DFT results

3C-silicon carbide, point defect Pt_Si, M_tot = 0 μ_B at q = +2, M_tot = 1 μ_B at q = +1 by HSE06 + one-dimensional multiphonon theory (remark: the same atoms are lower as another defect; the carrier changes its orbital on the way; such values missed their lab check badly, and real capture can be far faster) → σ_p (direct multiphonon, 300 K, q = +1) 6.1e-19 cm², σ_p (direct multiphonon, 150 K, q = +1) 1.1e-19 cm², σ_p (direct multiphonon, 450 K, q = +1) 1.7e-18 cm², nonradiative hole capture coefficient at 300 K, direct multiphonon emission, for a centre initially in charge state +1 5.4e-12 cm³/s, E_a(σ_p) near 300 K, q = +1 before capture 0.06 eV